1. NbZn2Ag in P4/mmm: r2SCAN meta-GGA volume 16 Å³ per atom
2. NaBeP in P63/mmc: vdW-DF3-opt1 volume 17 Å³ per atom